Calculated properties

crystal	symmetry	functional	heat of formation [eV per atom]
ZnPtRhMn	F-43m	r2SCAN-L	-0.48